compound, system, theory, remark, result
"OH-covered m-HfO2(-111) (terminal hydroxyls: 2.3 nm⁻², bridging hydroxyls: 2.3 nm⁻²)", "reaction O-H* + Ru(tmm)(CO)3 → O-Ru(CO)3(tmm·H)* (Ru(tmm)(CO)3 = tricarbonyl(trimethylenemethane)ruthenium), 1.31 nm² periodic slab model", optB88-vdW//r²SCAN+rVV10, not checked against measurements; includes a surface proton's move; the reference surface relaxed to a lower form; the surface rearranged as it relaxed, energy of the adsorbed products relative to the separated reactants -0.63 eV
clean Ru(0001), "reaction Co(CO)3(NO) → Co(CO)2(NO)* + CO*, 1.01 nm² periodic slab model", rev-vdW-DF2//r²SCAN+rVV10, not checked against measurements, "ΔEr for forming the adsorbed products from the non-interacting reactants, with the surface annealed -3.64 eV"
(0001) surface of β-Si3N4 bearing 6.0 Si-H bonds and 6.0 NH groups per square nanometer, "reaction Si-H* + RuCp2 → Si-Ru(C5H5)* + CpH (RuCp2 = bis(cyclopentadienyl)ruthenium), 1.50 nm² periodic slab model", optB88-vdW//r²SCAN+rVV10, not checked against measurements, energy of the adsorbed products relative to the separated reactants 1.24 eV; reaction energy between isolated reactants and isolated products 1.76 eV; by-product desorption energy 0.53 eV
bare (100) face of TiN, "reaction [C6H5N]H* + WOCl4 → [C6H5N]WOCl3* + HCl at a full inhibitor layer of aniline (bound by aniline → C6H6N* + ½ H2; 4.5 per nm²), less one molecule per cell,, 1.78 nm² periodic slab model", rev-vdW-DF2//r²SCAN+rVV10, not checked against measurements, reaction energy between isolated reactants and isolated products -2.18 eV
bare Co(0001), "reaction RuCp2 → C10H9Ru* + H* (by C-H scission; RuCp2 = bis(cyclopentadienyl)ruthenium), 0.84 nm² cell", RPBE//r²SCAN+rVV10, not checked against measurements, "ΔEr for forming the adsorbed products from the non-interacting reactants, with the surface annealed 1.24 eV"
"Cu(100), with half a layer of Cl in fourfold hollows (c(2×2))", "reaction Ru(tmm)(CO)3 → Ru(tmm)(CO)2* + CO* (and then CO leaves to the gas; Ru(tmm)(CO)3 = tricarbonyl(trimethylenemethane)ruthenium), 1.01 nm² cell", optB88-vdW//r²SCAN+rVV10, not checked against measurements, "ΔEr for forming the adsorbed products from the non-interacting reactants, with the surface annealed 0.44 eV; reaction energy including product desorption, relative to the separated reactants, with the surface annealed 1.14 eV; by-product desorption energy 0.70 eV"
amorphous SiO2 with 4.1 OH per nm², "reaction [C8H17O3P]H* + MoO2Cl2 → [C8H17O3P]MoO2Cl* + HCl at a full inhibitor layer of octylphosphonic acid (bound by OctPO3H2 + OH* → PC8H18O3* + H2O; 4.1 per nm²), 1.45 nm² cell", rev-vdW-DF2//r²SCAN+rVV10, not checked against measurements; a chelated product may be lower; one patch of a glass that a learned potential made; the slab has a lower form, energy of the adsorbed products relative to the separated reactants 0.41 eV
clean W(110), "reaction WOCl4 → WOCl3* + Cl* at a full inhibitor layer of butanethiol (bound by BuSH → C4H9S* + ½ H2; 6.1 per nm²), less one molecule per cell,, 1.48 nm² periodic slab model", optB88-vdW//r²SCAN+rVV10, "not checked against measurements; the inhibitors move aside, over an unknown barrier; the reference layer relaxed to a lower form", energy of the adsorbed products relative to the separated reactants -1.76 eV
"distorted cubic TaN(100), bare", "reaction pyridine → C5H4N* + H* (by C-H scission, with the H going to the surface's N), 1.54 nm² periodic slab model", rev-vdW-DF2//r²SCAN+rVV10, not checked against measurements; a structure isn't fully relaxed; its electronic state is in doubt; the ideal slab's distortion is peculiar to this cell, "ΔEr for forming the adsorbed products from the non-interacting reactants, with the surface annealed -1.19 eV"
wurtzite CoO(0001) with 5.7 bridging OH per nm² (a model of native cobalt oxide), "reaction O-H* + Ru(tmm)(CO)3 → O-Ru(CO)3(tmm·H)* (Ru(tmm)(CO)3 = tricarbonyl(trimethylenemethane)ruthenium) at a full inhibitor layer of butylphosphonic acid (bound by BuPO3H2 → PC4H10O3* + H*; 2.8 per nm²), 1.40 nm² periodic slab model", r²SCAN+rVV10, "not checked against measurements; a product has no bond to the surface, and might desorb; a surface atom is drawn up, over an unknown barrier; other bonds change too", energy of the adsorbed products relative to the separated reactants -0.25 eV
clean Mo(110), "reaction C6H13S* → C6H13* + S* at a full inhibitor layer of hexanethiol (bound by HexSH → C6H13S* + ½ H2; 5.9 per nm²), 1.54 nm² periodic slab model", RPBE//r²SCAN+rVV10, r2SCAN+rVV10 missed its lab check on layers' densities and losses; the products may lie far above their lowest places, reaction energy to the adsorbed products 0.48 eV
"Si(100)-(2×1), with one NH2 and one H on each dimer, and every NH2 on the same side of the row", "reaction Si-H* + Hf(MeCp)2Me(OMe) → Si-Hf(MeCp)2(OMe)* + CH4 (Hf(MeCp)2Me(OMe) = methoxo(methyl)bis(methylcyclopentadienyl)hafnium), 1.18 nm² cell", ωB97M-V//r²SCAN+rVV10, not checked against measurements, "reaction energy between isolated reactants and isolated products -0.80 eV; reaction energy including product desorption, relative to the separated reactants, with the surface annealed -1.00 eV"
m-ZrO2(-111) hydroxylated with 4.5 bridging OH nm⁻², "reaction Ru(tmm)(CO)3 → Ru(tmm)(CO)2* + CO (Ru(tmm)(CO)3 = tricarbonyl(trimethylenemethane)ruthenium) at a full inhibitor layer of ethanol (bound by EtOH + OH* → C2H5O* + H2O; 4.5 per nm²), 1.33 nm² periodic slab model", rev-vdW-DF2//r²SCAN+rVV10, not checked against measurements; other bonds change too, energy of the adsorbed products relative to the separated reactants 2.78 eV; reaction energy between isolated reactants and isolated products 1.88 eV
"ZnO(0001) (wurtzite, hydroxylated, bridging OH 5.6/nm²)", "reaction O-H* + Hf(NEtMe)4 → O-Hf(NEtMe)3* + HNEtMe (Hf(NEtMe)4 = tetrakis(ethylmethylamido)hafnium), 1.08 nm² periodic slab model", r²SCAN+rVV10, not checked against measurements; other bonds change too; the polar slab has an unscreened field, energy of the adsorbed products relative to the separated reactants -3.44 eV; reaction energy between isolated reactants and isolated products -2.88 eV; by-product desorption energy 0.55 eV
"amorphous MoO3 surface bearing 4.1 OH groups per square nanometer, a model of the native oxide on Mo metal", "reaction Ru(PhEt)(Et-chd) → Ru(PhEt)* + Et-chd (Ru(PhEt)(Et-chd) = (1-ethyl-1,4-cyclohexadiene)(ethylbenzene)ruthenium), 1.46 nm² periodic slab model", r²SCAN+rVV10, not checked against measurements; one patch of a glass that a learned potential made, reaction energy between isolated reactants and isolated products -1.18 eV
amorphous Al2O3 with 7.2 F per nm², "reaction Ru(dmbd)(CO)3 → Ru(dmbd)(CO)2* + CO (Ru(dmbd)(CO)3 = tricarbonyl(2,3-dimethylbutadiene)ruthenium), 1.11 nm² cell", rev-vdW-DF2//r²SCAN+rVV10, not checked against measurements; one patch of a glass that a learned potential made; the slab has a lower form, energy of the adsorbed products relative to the separated reactants 0.38 eV; reaction energy between isolated reactants and isolated products 0.54 eV; by-product desorption energy 0.16 eV